Calculated properties

crystal  symmetry  functional  remark  volume [Å³ per atom]
MgCdSnGeO6  R3  RPBE  -  12.2
CdFeO2  No. 98  r²SCAN  doubtful  13.8
SnPbGe2Se4  No. 6  r2SCAN+rVV10  -  25.6
CoNiSi4  No. 12  GGA-PBEsol  -  12.7